Computed values

Q: What does DD-r2SCAN give for Ga on Mg's site next to Li on Mg's site in MgO (space group Fm-3m) (in its lowest form at each charge) (remark: the pair may not be bound; not checked against measurements)?
A: The transition level ε(0/2-) measured from the VBM is 7.68 eV, the rate of change with pressure of ET − EV for the (0/-2) level is 57 meV/GPa and the d(EC − ET)/dp, 0/-2 level is 8 meV/GPa.

Task: estimate the r2SCAN ΔSCF on r2SCAN+rVV10 geometries result for an Al atom (in CH3Al; bonded to C, and to 3 Pt of the surface) of reacted AlMe3 (split into CH3Al (on Pt) and 2 × CH3 (on Pt)) on bare Pt(111) (coverage 0.94 per nm²) (remark: its lab check passed, but had no case like this; its calibration, in a metal, may not carry over; other products may be lower).
Answer: Al 2p3/2 core-level binding energy relative to EF (calibrated against one experimental peak) 72.37 eV

Q: What does HSE06 (relaxed in HSE06) give for fluorine incorporated in place of oxygen in an amorphous oxide of In, Ga and Zn in the atomic ratio 5:1:6 (O site, original bond lengths 1.87 Å (Ga) and 2.02, 2.10, 2.14 Å (Zn)) (remark: a learned potential made the glass; not checked against measurements; one site in one model; one of its charges may have a lower form; may include the glass's own relaxation; includes a lasting rearrangement of the glass)?
A: The transition level ε(1+/1-) measured down from the CBM is -0.79 eV.

Q: What does PBEsol on HSE06 geometries give for copper in an interstitial position paired with an indium atom occupying a hafnium lattice site in monoclinic hafnium oxide (charge -1, spin 1/2, about C1 symmetry, nucleus: O with 4 Hf at 2.12 to 2.30 Å, 2.89 Å from the atom with the most spin) (remark: this charge is never the stable one)?
A: The ¹⁷O Fermi contact term is -9.27 MHz, the ¹⁷O dipolar hyperfine coupling T (A∥ = a_iso + 2T) is -6.70 MHz, the ¹⁷O quadrupolar coupling constant CQ is -0.40 MHz and the site spin magnetisation (Voronoi-cell integration) is 0.060 electrons.

Q: What does DFT-r2SCAN give for Co_i migration in zincblende zinc sulfide (path: the lowest for long-range travel, charge +1) (remark: not checked against measurements)?
A: The migration barrier is 0.59 eV, the migration volume (positive if pressure raises the barrier) is 6.5 Å^3, the lowest slope of migration energy vs. tensile biaxial strain in the (001) plane among hop orientations is -37 meV/%, the rate of change of the diffusion barrier with equibiaxial tensile strain in the (001) plane, highest value over orientations is -20 meV/%, the min. dE_m/dε over orientations (uniaxial stress ∥ [110], tensile ε > 0) is -28 meV/% and the maximum strain derivative of the migration barrier over orientations, uniaxial stress along [110] (tensile strain positive) is -6 meV/%.

Task: estimate the HSE06 at r2SCAN's lattice result for hydrogen in an interstitial position paired with a zinc atom occupying a gallium lattice site in gallium antimonide (charge 0, C3v symmetry, local vibrational mode: the highest of 2, mainly a stretch of Sb-H) (remark: rough, as the stretch pulls hard on its neighbours).
Answer: vibrational wavenumber in the harmonic approximation using a cell with 64 sites and a single k point 1924 cm⁻¹

Task: estimate the DFT-r2SCAN result for Pb at the coincidence interface of Cu(111) with N-terminated TiN(111) (one solute atom per 0.66 nm², matched at 4:3 surface cells, rotated by 30°, TiN strained by -2.4% and -2.4%) (remark: not checked against measurements; an idealized interface, with no sites tried inside the TiN).
Answer: free-surface segregation energy of a solute from a substitutional site in bulk Cu to the TiN fracture surface (negative if bound) -3.61 eV

Task: estimate the HSE06 on r2SCAN geometries result for an In atom (bonded to 5 O at 2.07 to 2.18 Å) in amorphous In-Ga-Zn oxide (In:Ga:Zn = 2:3:1) (defect-free, quenched sample 7) (remark: such values missed their lab check, which had only other elements; a learned potential made the glass).
Answer: quadrupole coupling constant C_Q of ¹¹⁵In -137 MHz

Q: What does B2GP-PLYP-D3(BJ)//ωB97X-D3(BJ) give for gaseous Co(allyl) (name: (allyl)cobalt) (remark: not checked against measurements; a ground state's spin is unsure; an electronic state is unsure; this method's vertical and adiabatic electronic energies are in an impossible order, so at least one is poor)?
A: The EA (adiabatic) is 0.05 eV.

Q: What does r2SCAN with half a core hole give for an O atom (neighbours Ga at 1.78 Å (which has 4 O), Zn at 1.89 Å (4 O), Zn at 1.96 Å (6 O); 3.32 Å from the defect) at an O vacancy (charge +2; the missing O was bonded to 1 Ga and 2 Zn; nearest metals Ga at 2.0 Å, Ga at 3.0 Å, Zn at 3.0 Å, Zn at 3.0 Å and Ga at 3.1 Å) in amorphous InGaZnO4 (cooled at 270 K/ps) (remark: such values missed their lab check; a learned potential made the glass; includes a lasting rearrangement of the glass)?
A: The O K-edge XAS onset shift vs. the same atom in the defect-free structure is -0.10 eV and the O K-edge absorption centroid shift relative to the same atom without the defect is 0.22 eV.

Q: What does RPBE//r2SCAN+rVV10 give for the reaction Zr(PMe3)* + PMe3(g) → Zr(PMe3)2* at a top Zr atom (originally bonded to 6 F) on amorphous ZrF4 (1.39 nm² cell) (remark: not checked against measurements; a state may be metastable; one site of one small amorphous model)?
A: The energy of reaction for ligand uptake is 0.71 eV.

Task: estimate the rev-vdW-DF2 result for the reaction Ir(C2H4)2(Cp)* → Ir(cyclo[CCHCHCHCH])(C2H4)2* + H* on Ir(111) precovered with 1.2 (Cp) per nm² (supercell area of 1.61 nm²) (remark: this method missed its lab check on clean surfaces' barriers).
Answer: energy barrier for the surface reaction from the adsorbed initial state 0.26 eV

Q: What does HSE06 on r2SCAN geometries give for an O atom (bonded to 4 Zn; 2.52 Å from the defect) at interstitial H (charge -1; as a hydroxyl; nearest metals Zn at 2.2 Å, Zn at 2.4 Å, Zn at 2.5 Å, Zn at 2.5 Å and Zn at 2.6 Å) in non-crystalline In-Zn oxide of metal composition In:Zn = 1:3 (remark: such values missed their lab check; a learned potential made the glass; it may ionize in a larger cell; metals trap two of the electrons, and in HSE06 such forms are almost never as stable as charge +1)?
A: The ¹⁷O QCC (C_Q) is 3.24 MHz.

Q: What does r2SCAN+rVV10 give for the etch step *Pd + *Br → PdBr(g) (the Pd is an adatom, and takes Br from the terrace) on Pd(111) with 1.0×10¹⁴ Br/cm² on its terrace (1.05 nm² supercell) (remark: r2SCAN+rVV10's magnetism here may be an artefact)?
A: The Bader atomic charge of the reacting bromine atom in the transition-state structure is -0.31 e.

Q: What does harmonic transition-state theory on RPBE//rev-vdW-DF2 give for F transfer to the surface (WOF4* → WOF3* + F*) on the Si-terminated (112) slab of tetragonal WSi2 with a preadsorbed Cl layer of 6.4 atoms nm⁻² (supercell area of 1.24 nm²) (remark: the surface itself rearranges; the layer has a lower arrangement that the search missed; may include a further rebuilding of the surface; may be too fast, as any rise to the separated fragments isn't counted; the reactant is unbound in this method, so this means little)?
A: The lg(k_fwd/s⁻¹) at 200 °C is 1.8, the lg(k_fwd/s⁻¹) at 300 °C is 3.6 and the lg(k_fwd/s⁻¹) at 400 °C is 4.9.

Task: estimate the DD-r2SCAN result for vanadium (V, which isn't a vacancy) on La's site in hexagonal La2O3 (space group P-3m1) (net spin 1 μB at charge +1 and 2 μB at charge 0) (remark: the host also self-traps holes; such barriers missed their lab check, and real ones can be far lower).
Answer: nonradiative hole capture barrier in the Marcus approximation, charge state 0 before capture 0.56 eV

Q: What does transition-state theory on r2SCAN+rVV10 with PBEsol's prefactor give for a single Au adatom at a B step (with a triangular microfacet) of Ru(0001) (remark: this method missed its lab check on barriers; the program warned about an electronic state; the slab's magnetism may be an artefact; only a scale, as the barrier is under 3 kT)?
A: The Γ_hop per path on the terrace at 250 °C is 7.2e+10 s⁻¹ and the Γ_hop per path on the terrace at 400 °C is 1.3e+11 s⁻¹.

Task: estimate the r2SCAN with HSE06 band edges result for palladium in an interstitial position in ordered Mg0.25Zn0.75Se (space group P-43m, cubic) (ordered alloy, elemental reference states for all atomic chemical potentials) (remark: a lower state may be missing; not checked against measurements).
Answer: formation energy for EF in the middle of the band gap 1.38 eV and lowest-formation-energy charge state at midgap 0.00 e

Q: What does RPBE//rev-vdW-DF2 give for the reaction Co(acac)2* → Co(CH3C(O)CHC(CH2)O)(acac)* + H* on Si-terminated CoSi2(111) precovered with 4.7 I per nm² (1.49 nm² cell, acac: acetylacetonate) (remark: the layer rearranges into a higher form than its reference, and a lower one may exist)?
A: The ETS relative to the gas-phase reactant is 3.00 eV.

Task: estimate the DFT-HSE06 result for La on Zr's site next to a vacancy of O in HfZrO4 (space group Pc) (on the O site with 1 Hf + 2 Zr neighbours at a mean 2.11 Å, net spin 1 μB at charge +2 and 0 μB at charge +1).
Answer: offset ΔQ of the potential energy curve minima for charge states +2 and +1 3.12 amu^½ Å and maximum ionic displacement between the +2 and +1 charge states 0.27 angstrom

Task: estimate the rev-vdW-DF2 result for an adlayer of CH3CH(CH2)CH3 on Al-terminated Ni2Al3(10-11) (1.21 nm² cell).
Answer: work function Φ at 0.8 nm⁻² 3.76 eV, average QTAIM (Bader) charge per adsorbate at 0.8 nm⁻² -0.79 e, work function Φ at 1.7 nm⁻² 3.69 eV, average QTAIM (Bader) charge per adsorbate at 1.7 nm⁻² -0.79 e, work function Φ at 2.5 nm⁻² 3.77 eV and average QTAIM (Bader) charge per adsorbate at 2.5 nm⁻² -0.77 e

Task: estimate the HISS result for a single In vacancy near where Al2O3 meets the As-terminated (001) face of In0.5Ga0.5As (5.4 Å into In0.5Ga0.5As from interface 2, lower As-terminated (001) In0.5Ga0.5As against Al2O3, site bonded to 4 As) (remark: one site in one model; a metastable level in HSE06; the same calculation in HSE06 missed its lab check).
Answer: (0/-1) charge transition level above the VBM of In0.5Ga0.5As 0.24 eV

Q: What does RPBE//rev-vdW-DF2 give for the reaction Rh(EtCp)(chd)* → Rh(EtCp)* + chd* on Rh(211) precovered with 7.9 NH per nm² (1.78 nm² cell, chd: 1,3-cyclohexadiene) (remark: any barrier to entering the layer is left out)?
A: The ETS relative to the gas-phase reactant is 3.58 eV.

Q: What does DFT (LDA) give for anatase TiO2 with 4 V for Ti and 1 Ti vacancy in 16 formula units (lowest arrangement found, stress-free, space group C2, the ideal anatase cell's axes a ≤ b) (remark: not checked against measurements)?
A: The unit cell parameter a is 3.731 angstrom, the b-axis lattice constant is 3.731 angstrom, the c-axis lattice constant is 9.312 angstrom, the V per formula unit is 32.41 Å^3 and the largest departure of a unit-cell angle from 90° is 0.4 degrees.